First-principles data

According to WC, a Li-on-Ni substitution (next to 9 Ni and 3 Pt) in trigonal FePtNi4 (space group P3m1) (25% Li-doped) has a density of states within about 0.4 eV of the Fermi level of 0.904 states/eV per atom, a spin polarisation near the Fermi level of -46.45 %, a net spin moment of the cell of 4.258 μB and a largest spin moment on one atom of 2.573 μB.
According to DFT-PBEsol, Zr2Ti2Si3Ge (space group P1) has a density of states within about 0.4 eV of the Fermi level of 0.406 states/eV per atom.